Computed values

crystal	symmetry	system	method	remark	result
ZrVO4	C2/m, #12	substitutional fluorine on the oxygen site (site 2 of 4), 6.25% F	r2SCAN	-	total magnetic moment per cell 5 μ_B; maximum atom-resolved spin moment 1.585 μ_B
MgCd2O3	Cmc21	Ag substituting for Cd, 1 in 12	r2SCAN	-	total magnetic moment per cell 1 μ_B; maximum atom-resolved spin moment 0.386 μ_B
1T-titanium(IV) sulfide	-	substitutional ruthenium on the titanium site, 1 in 9	r2SCAN	doubtful: the moment doesn't fit the electron count, so bands are partly filled on this k-mesh	total magnetic moment per cell 1.75 μ_B; maximum atom-resolved spin moment 0.972 μ_B
nickel(II) pyrophosphate	C2/m, #12	neutral oxygen-site vacancy (site 2 of 3), 33-atom cell	r2SCAN	not the ground state	total magnetic moment per cell 12 μ_B; maximum atom-resolved spin moment 1.735 μ_B
scheelite-type SrMoO4	I41/a	As substituting for Mo, 1 in 4	PBEsol+U	-	total magnetic moment per cell 1 μ_B; maximum atom-resolved spin moment 0.170 μ_B
aluminum nitride	F-43m, #216	substitutional antimony on the aluminum site, 1 in 27	TM	doubtful	total magnetic moment per cell 0.427 μ_B; maximum atom-resolved spin moment 0.046 μ_B
iron	Fm-3m, #225	lithium on a lattice site, 1 in 27	HSE12s	doubtful: the cells may be in different spin or electronic states, so their differences needn't come from the stated change	total magnetic moment per cell 84 μ_B
Mg3CdZn3O7	R3m	neutral Mg vacancy (site 1 of 3), 42-atom cell	PBEsol	doubtful: the moment doesn't fit the electron count, so bands are partly filled on this k-mesh	total magnetic moment per cell 1.75 μ_B; maximum atom-resolved spin moment 0.385 μ_B